DFT results

We ran hybrid DFT (HSE06) on a Se–Ni defect pair (Se_{Si}–Ni_{i}) in Si (charge +1, spin 1/2, about Cs symmetry, nucleus: Si with 4 Si at 2.35 to 2.36 Å, 9.17 Å from the atom with the most spin) (remark: probably depends on the cell's size; the isotropic part lacks core polarization) and found that its ²⁹Si principal hyperfine coupling constant (smallest in magnitude) is -14.6 MHz, its ²⁹Si principal hyperfine coupling constant (intermediate in magnitude) is -14.7 MHz and its ²⁹Si A-tensor eigenvalue of greatest magnitude is -17.4 MHz.
We ran RPBE//r2SCAN+rVV10 on the reaction SH* → S* + H* (decomposition of an adsorbed fragment; the group's H moves to a surface As atom that is three or more bonds from its site, and its S atom bonds to a surface Al atom that is two bonds from its site) at two bonded surface atoms (Al-SH and As-H) on otherwise clean AlAs(110) (1.36 nm² cell) (remark: not checked against measurements) and found that its reaction energy (to the product, at the best site found) is 0.62 eV.
We ran DFT (r2SCAN) on an O atom (bonded to 2 In and 1 Ga; 3.36 Å from the defect) at an O vacancy with one H 4.1 Å away (charge -1; as H on metal; the missing O was bonded to 1 In and 2 Ga; the metals nearest to the vacant site are In at 1.6 Å, In at 1.6 Å, In at 2.9 Å, In at 3.2 Å and Ga at 3.5 Å) in amorphous In-Ga oxide (In:Ga = 2:1) (remark: not checked against measurements; a learned potential made the glass; metals trap two of the electrons, and in HSE06 such forms are almost never as stable as charge +1; without the cell's charged background, about 0.2 eV higher per unit of positive charge; with the core hole its sign may differ) and found that its initial-state contribution to the O 1s binding energy shift from the average over O atoms in the defect-free film is 0.32 eV and its O 1s binding energy shift without final-state effects, relative to the same atom in the absence of the defect is 0.05 eV.
When the elementary step SiH3N(CH3)2* → SiH2N(CH3)2* + H* on the Cl-precovered (7.6 per nm²) Si-terminated IrSi(011) surface, axes b < a < c (periodic surface cell of 1.57 square nanometres) is calculated with r2SCAN+rVV10//rev-vdW-DF2 (remark: the same calculation in rev-vdW-DF2 missed its lab check on clean surfaces' barriers; the layer rearranges into a higher form than its reference, and a lower one may exist; any barrier to entering the layer is left out), the apparent activation barrier, referenced to the gas-phase reactant is -0.06 eV.
When vacancy-assisted Ag migration in RhSi [Pnma] (Rh-substitutional, in a pair with V_Rh, axes chosen so that c > a > b) is calculated with RPBE on r2SCAN geometries (remark: the same calculation in r2SCAN missed its lab check; an upper bound), the activation energy of diffusion at a fixed vacancy concentration is 2.49 eV.
When the gas-phase ligand exchange Sn(N(CH3)2)4 + AlCl3 → Sn(N(CH3)2)3Cl + Al(N(CH3)2)Cl2 is calculated with r2SCAN-D4//ωB97X-D3(BJ) (remark: not checked against measurements), the reaction enthalpy ΔHr (298 K) is -51.0 kJ mol⁻¹.
We ran rev-vdW-DF2 on inward diffusion of C at the Al-terminated θ-CuAl2(001) surface (1.4 C atoms/nm², from its most stable site up to 2.15 Å deep to that 2.15 to 5 Å deep) (remark: not checked against measurements) and found that its overall classical barrier height (ZPE excluded) is 0.48 eV, its zero-point energy (ZPE) contribution to the activation barrier is -0.03 eV and its prefactor of the rate constant at 300 °C is 8.3e+12 s⁻¹.
We ran r2SCAN on HSE06 geometries on a Nb–H defect pair (Nb_{Zr}–H_{i}) in monoclinic ZrO2 [P21/c] (charge +1, spin 1/2, about C1 symmetry, nucleus: O with 1 H at 1.93 Å, 1 Nb at 2.05 Å and 2 Zr at 2.10 to 2.16 Å, 2.05 Å from the atom with the most spin) (remark: in a test radical the isotropic part was over 25% off the all-electron value) and found that its isotropic hyperfine parameter a for ¹⁷O is -0.94 MHz and its ¹⁷O anisotropic hfi parameter (A∥ − a)/2 is -3.34 MHz.
We ran HSE06 on r2SCAN geometries on a Zn atom (bonded to 4 O; 3.23 Å from the defect) at interstitial H (charge -1; as a hydroxyl; nearest metals Zn at 2.4 Å, Zn at 2.9 Å, In at 2.9 Å, Zn at 2.9 Å and In at 3.0 Å) in a-In-Zn-O (cation ratio In:Zn = 1:3) (remark: such values missed their lab check; a learned potential made the glass; it may ionize in a larger cell; metals trap two of the electrons, and in HSE06 such forms are almost never as stable as charge +1; includes a lasting rearrangement of the glass) and found that its zinc-67 quadrupolar coupling C_Q is 26.4 MHz.
We ran r2SCAN+rVV10 on a V_O–H complex near the a-Al2O3/1L-MoS2 interface (1.5 Å into the a-Al2O3 from interface 1) (remark: one site in one model; includes a wider rearrangement of the stack; a lower structure may be missing; the passivant doesn't stay bonded at the defect; an unsure charge correction; its depth differs with its charge; not checked against measurements) and found that its binding energy (positive if bound) relative to interstitial H 6.5 Å into the amorphous Al2O3 (Fermi level at the VBM of monolayer MoS2) is 0.07 eV and its binding energy (positive if bound) relative to interstitial H 6.5 Å into the amorphous Al2O3 (Fermi level at mid-gap of monolayer MoS2) is 0.07 eV.
When acidic H3O⁺-promoted hydrolysis of Ge(GeH3)2(OH)-GeH3 in water breaking the Ge-Ge bond (cluster model of Ge) (explicit solvation by 3 extra waters, 1 molar etchant, direct channel, not via an adduct) is calculated with r2SCAN-D4/SMD//B3LYP-D4 (remark: this method missed its lab check; probably too high, as the hydronium must stay beside the bond; ωB97M-V's barriers for Ge and SiGe are far above those from measured etch rates), the overall free-energy barrier ΔG‡ (25 °C, largest climb from the reactants or any earlier minimum) is 162.1 kJ mol⁻¹ and the base-10 logarithm of the per-bond Eyring rate in s⁻¹ at 25 °C and an etchant concentration of 1 mol L⁻¹ is -15.6.
When an O atom (neighbours Ga at 1.86 Å (which has 3 O), In at 2.08 Å (4 O), In at 2.15 Å (5 O); 2.6 Å from the defect) at an O vacancy holding one H (charge 0; as H on metal; the missing O was bonded to 1 In and 2 Ga; nearest metals Ga at 1.7 Å, In at 2.2 Å, Ga at 2.8 Å, Ga at 2.8 Å and Ga at 3.3 Å) in amorphous oxide with a metal composition of In:Ga:Zn = 1:3:2 is calculated with HSE06 on r2SCAN geometries (remark: a learned potential made the glass; this form is never the stable one in HSE06), the site-projected s spin magnetisation (PAW sphere) is 0.006 electrons and the on-site p spin magnetisation within the PAW radius is 0.062 electrons.
When substitutional Zn on the Y site in C-type Y2O3 (Y site with 6 O ligands, mean bond length 2.28 Å, net spin moment 3 μB when the charge is +2 and 2 μB when it is +1, metastable geometry at charge +1) is calculated with DD-r2SCAN (remark: the same atoms are lower as another defect; the spin is unsure; the host also self-traps holes; such values missed their lab check), the vertical optical ionization energy, hole to the valence band, initial charge state +2 is 2.59 eV.
When the aqueous Si(OSiH3)(OH)F-OSiH3 + H3PO4 + H3O⁺ reaction (Si–O cleavage, SiO2 cluster model) (explicit solvation by 3 extra waters, 1 molar etchant in preassociated form, associative channel) is calculated with ωB97M-V/SMD//B3LYP-D4 (remark: this method missed its lab check), the ΔEel(separated reactants → product complex) is -37.0 kJ mol⁻¹.
When a Mn–vacancy defect pair (Mn_{Ga}–V_{N}) in GaN (lowest-energy configuration for each charge state) is calculated with hybrid DFT (HSE06) (remark: not checked against measurements), the relaxation volume ΔV_rel of the +1 charge state, Fermi energy at the valence band edge is -0.7 Å^3, the Ω_rel for q = +1 with EF at the conduction-band minimum is 5.4 Å^3, the slope of defect formation energy vs. (001) biaxial tensile strain, charge state +1, Fermi level at VBM is -85 meV/%, the rate of change of the formation energy with uniaxial-stress tensile strain along [100], q = +1, Fermi energy at the valence band edge, lowest value over orientations is -36 meV/% and the formation energy change per unit tensile strain under [100] uniaxial stress, highest value over orientations, q = +1, EF at the valence band maximum is -25 meV/%.
When a C–Ga defect pair (C_{O}–Ga_{Al}) in α-Al2O3 (charge 0, spin 1, about C1 symmetry, nucleus: O with 4 Al at 1.85 to 2.05 Å, 2.59 Å from the atom with the most spin) is calculated with hybrid DFT (HSE06), the isotropic hyperfine parameter a for ¹⁷O is -12.9 MHz, the ¹⁷O anisotropic hfi parameter (A∥ − a)/2 is -4.50 MHz, the ¹⁷O CQ is 2.31 MHz, the quadrupole asymmetry parameter is 0.42, the net spin within the atom's Voronoi cell is 0.052 electrons and the l = 0 projected spin population in the atom's PAW sphere is 0.003 electrons.
We ran rev-vdW-DF2 on SiH3Cl* → SiH3* + Cl* on CoSi(100) (Co/Si-terminated) with 3.2 nm⁻² of preadsorbed N,N'-dimethylacetamidinate (1.56 nm² cell, Me-amd: N,N'-dimethylacetamidinate) (remark: the layer has a lower arrangement that the search missed) and found that its TS Si···Cl distance (bond cleavage) is 2.91 Å, its absolute value of the transition-state imaginary frequency, frozen slab is 393 cm⁻¹, its net Bader charge of the adsorbate at the transition state is -0.58 e and its zero-point energy correction to the forward activation energy is -0.06 eV.
When the etch step (*O)2SiCl2 + Cl2(g) → (*O)SiCl3 + *OCl (Cl2 breaking the Si-O back bond; once the site has reacted with 1 HCl) on Cl/α-cristobalite SiO2(101) at a coverage of 4.9 nm⁻² (lateral cell size: 1.63 nm²) is calculated with transition-state theory on HSE06-D3(BJ)//r2SCAN+rVV10 (remark: r2SCAN+rVV10 missed its lab check on barriers; a lower path may exist), the log10 of the reaction rate per free site in s⁻¹ from the gas phase at 1 Torr and 25 °C is -42.9, the log10 of the reaction rate per free site in s⁻¹ from the gas phase at 1 Torr and 250 °C is -23.7, the log10 of the reaction rate per free site in s⁻¹ from the gas phase at 1 Torr and 600 °C is -13.3, the log10 of the rate constant in s⁻¹ for passage from the adsorbed state through the TS at 25 °C is -37.5, the log10 of the rate constant in s⁻¹ for passage from the adsorbed state through the TS at 250 °C is -16.5 and the log10 of the rate constant in s⁻¹ for passage from the adsorbed state through the TS at 600 °C is -5.4.
We ran DFT-PBEsol on the band of the torsion of OH bonded to Ga (one mode per cell) at the reacting site before the step O-H* + TiCl4 → O-TiCl3* + HCl on InGaZnO4 (amorphous, surface OH: 6.9 nm⁻²) (slab model with a cell area of 1.2 nm²) (remark: not checked against measurements; one small patch, and a learned potential made the glass) and found that its infrared intensity per cell for polarization perpendicular to the surface is 0.3 km/mol.
When the elementary step AlI2* → AlI* + I* on D0₂₃-type ZrAl3(110) with Al termination is calculated with rev-vdW-DF2 (remark: this method missed its lab check), the ETS − EIS, with the adsorbed reactant as initial state is 0.16 eV.
When Mg on Hf's site in HfO2 [Pca21] (net spin 0 μB at charge 0 and 1 μB at charge -1) is calculated with HSE06 + one-dimensional multiphonon theory (remark: one charge is never the lowest (negative U); the carrier changes its orbital on the way; one vibration describes it poorly; other routes probably dominate; such values missed their lab check badly, and real capture can be far faster), the direct nonradiative multiphonon hole capture cross section at T = 300 K, initial charge state -1 is 1.3e-20 cm², the direct nonradiative multiphonon hole capture cross section at T = 450 K, initial charge state -1 is 1.3e-18 cm², the hole trapping coefficient at 300 K via direct multiphonon emission, trap charge state -1 prior to capture is 8e-14 cm³/s and the Ea of the hole-capture cross-section σp(T) around 300 K (initial charge state q = -1) is 0.35 eV.
We ran hybrid DFT (HSE06) on N on O's site next to N on O's site in hexagonal La2O3 [P-3m1] (charge +2, spin 1, on the O site with 6 La at a mean 2.73 Å and the O site with 4 La at a mean 2.39 Å, about Cs symmetry, nucleus: N with 1 N at 1.26 Å and 3 La at 2.46 to 2.61 Å, part of the defect, 1.26 Å from the atom with the most spin) and found that its ¹⁴N principal hyperfine coupling constant (smallest in magnitude) is -12.6 MHz, its ¹⁴N principal hyperfine coupling constant (middle by magnitude) is 17.2 MHz, its largest-magnitude principal value of the ¹⁴N hyperfine tensor is 20.7 MHz and its core-polarization contribution to the ¹⁴N isotropic hyperfine coupling constant is -20.4 MHz.
We ran PBEsol ΔSCF on HSE06 geometries on an O atom (bonded to 2 Si at 1.63 Å with an angle of 135°; 4.0 Å from the defect's centre; 4.5 Å into the amorphous SiO2 from the other interface) at interstitial H (charge +1; 6.7 Å into the amorphous SiO2 from the interface) in a stack of monoclinic HfO2(001)/amorphous SiO2 stack (remark: atoms' shifts narrowly missed their lab check; one small model of the interface) and found that its O 1s CLS vs. the same atom with the defect absent is 0.75 eV, its initial-state contribution to the O 1s core-level shift relative to the same atom without the defect is 0.73 eV and its final-state component of the O 1s CLS vs. the same atom in the defect-free cell is 0.02 eV.
When Ga on Si's site near the interface of amorphous SiO2 on amorphous InGaZnO4 (1.8 Å into the amorphous SiO2 from interface 2, at a site bonded to 4 O) is calculated with hybrid DFT (HSE06) (remark: one site in one model; a metastable level; not converged with the cell's size; this method missed its lab check; includes rebonding), the vertical CTL (0 → -1) referenced to the VBM of a-InGaZnO4 is 2.86 eV, the relaxation energy after the vertical transition from charge 0 to -1 is 2.04 eV and the ΔQ (0/-1) is 9.2 amu^½ Å.